Within mTASK, a (110) slab of MgHfZrAg in P4mm (8.9 Å thick layer) is found to have an average DOS within approximately ±0.2 eV of the Fermi level of 0.659 states/eV per atom.

Within r²SCAN+rVV10, a (10-10) slab of YSc3Ni4 in R-3m (3.8 Å thick layer) is found to have an average DOS within approximately ±0.2 eV of the Fermi level of 0.763 states/eV per atom.

Within DFT-r2SCAN, a (010) slab of IrCo4Al5 in Cmmm (10.1 Å thick layer) is found to have an average DOS within approximately ±0.2 eV of the Fermi level of 0.544 states/eV per atom.

Within N12, SrNi2Ga2 in I4/mmm is found to have an average DOS within approximately ±0.2 eV of the Fermi level of 0.691 states/eV per atom.

A (010) slab of Sc5S6 in C2/m (5.4 Å thick layer) was studied in DFT-r2SCAN, where its average DOS within approximately ±0.2 eV of the Fermi level equals 0.421 states/eV per atom.

HfAgZn in P-62m was studied in DFT-PBEsol, where its average DOS within approximately ±0.2 eV of the Fermi level equals 0.465 states/eV per atom, its G_VRH equals 48.95 GPa, its E_Hill equals 129.7 GPa, its elastic stiffness coefficient c11 equals 206.9 GPa, its elastic stiffness coefficient c12 equals 85.43 GPa and its elastic stiffness coefficient c13 equals 98.54 GPa.

Within DFT-PBEsol, Fe2Pd3Au in P4/mmm is found to have an average DOS within approximately ±0.2 eV of the Fermi level of 0.684 states/eV per atom, a DOS spin polarization near EF of -54.63 %, a G_VRH of 68.05 GPa, an E_Hill of 182.5 GPa, an elastic stiffness coefficient c11 of 313.5 GPa and an elastic stiffness coefficient c12 of 99.97 GPa.

A (110) slab of RhPdZnGa in P4mm (6.4 Å thick layer) was studied in DFT-HSE06, where its average DOS within approximately ±0.2 eV of the Fermi level equals 0.256 states/eV per atom.

Within r²SCAN+rVV10, the (11-20) surface of Sn2AsTe in R3m (4.1 Å film) is found to have an average DOS within approximately ±0.2 eV of the Fermi level of 0.286 states/eV per atom.

SrNiSi2 in R-3m was studied in TM, where its average DOS within approximately ±0.2 eV of the Fermi level equals 0.318 states/eV per atom and its mean Fermi speed equals 6.310 10⁵ m/s.

Within DFT-r2SCAN, the (110) surface of La4RuAu in C2/c (13.9 Å film) is found to have an average DOS within approximately ±0.2 eV of the Fermi level of 0.979 states/eV per atom.

Within DFT (LDA), WNi3 in P63/mmc is found to have an average DOS within approximately ±0.2 eV of the Fermi level of 0.956 states/eV per atom.

A (11-20) slab of Hf2CSe in R3m (8.4 Å thick layer) was studied in DFT-r2SCAN, where its average DOS within approximately ±0.2 eV of the Fermi level equals 0.287 states/eV per atom.

A (001) slab of BaPtGa in P213 (6.8 Å thick layer) was studied in DFT-r2SCAN, where its average DOS within approximately ±0.2 eV of the Fermi level equals 0.386 states/eV per atom.

The (110) surface of TaPt in P4/nmm (14.2 Å film) was studied in SCAN+rVV10 (remark: doubtful), where its average DOS within approximately ±0.2 eV of the Fermi level equals 0.597 states/eV per atom.

The (100) surface of HfTiNi2 in P21/m (9.5 Å film) was studied in DFT-HSE06, where its average DOS within approximately ±0.2 eV of the Fermi level equals 0.423 states/eV per atom.

Within DFT-PBEsol, a (110) slab of Mn2CoZn in F-43m (8.0 Å thick layer) (remark: doubtful) is found to have an average DOS within approximately ±0.2 eV of the Fermi level of 0.952 states/eV per atom, a DOS spin polarization near EF of -12.14 % and a max. atomic spin moment ms of 3.392 μB.

Within DFT-r2SCAN, a (001) slab of SrIr4In6 in I-42m (5.0 Å thick layer) is found to have an average DOS within approximately ±0.2 eV of the Fermi level of 0.889 states/eV per atom.

Within DFT-r2SCAN, La2PtCuGe4 in Amm2 is found to have an average DOS within approximately ±0.2 eV of the Fermi level of 0.322 states/eV per atom.

Within DFT-PBEsol, the (110) surface of YScRhPt in P4mm (7.0 Å film) (remark: doubtful) is found to have an average DOS within approximately ±0.2 eV of the Fermi level of 0.679 states/eV per atom.

Within DFT-r2SCAN, a (110) slab of MgY2Ag in P4/mmm (5.2 Å thick layer) is found to have an average DOS within approximately ±0.2 eV of the Fermi level of 1.219 states/eV per atom.

Within HISS, Zr6MoRh in I4/mmm is found to have an average DOS within approximately ±0.2 eV of the Fermi level of 0.831 states/eV per atom.

Within DFT-r2SCAN, a (010) slab of Sc4HfN5 in Immm (6.7 Å thick layer) is found to have an average DOS within approximately ±0.2 eV of the Fermi level of 0.170 states/eV per atom.

The (311) surface of NiSi2 in Fm-3m (19.5 Å film) was studied in DFT-PBEsol, where its average DOS within approximately ±0.2 eV of the Fermi level equals 0.265 states/eV per atom.

Hf2TiCrN4 in I-4m2 was studied in DFT-HSE06, where its average DOS within approximately ±0.2 eV of the Fermi level equals 0.271 states/eV per atom, its DOS spin polarization near EF equals 15.46 % and its max. atomic spin moment ms equals 2.998 μB.

The (001) surface of B19 VPt in Pmma (4.7 Å film) was studied in DFT-HSE06, where its average DOS within approximately ±0.2 eV of the Fermi level equals 0.933 states/eV per atom.

Within r²SCAN+D3(BJ), the (11-20) surface of HfNbWC3 in P3m1 (6.3 Å film) is found to have an average DOS within approximately ±0.2 eV of the Fermi level of 0.457 states/eV per atom.

A (001) slab of Ba4TeI4 in C2/m (10.3 Å thick layer) was studied in BLYP, where its average DOS within approximately ±0.2 eV of the Fermi level equals 0.522 states/eV per atom.

Within HISS, a (001) slab of Hf2CuSi4 in Cmcm (5.5 Å thick layer) (remark: doubtful) is found to have an average DOS within approximately ±0.2 eV of the Fermi level of 0.423 states/eV per atom.

Within r²SCAN+SOC, the (001) surface of La2AsSe in I41/amd (9.1 Å film) is found to have an average DOS within approximately ±0.2 eV of the Fermi level of 0.419 states/eV per atom.

The (001) surface of Au3Ag2In2 in P-1 (13.2 Å film) was studied in DFT-r2SCAN (remark: doubtful), where its average DOS within approximately ±0.2 eV of the Fermi level equals 0.298 states/eV per atom.

A (100) film of Sc2Pt2Ga (about 8 Å thick (on the ordered crystal's own axes), with Al for the outermost Ga) was studied in optPBE-vdW, where its average DOS within approximately ±0.2 eV of the Fermi level equals 0.778 states/eV per atom.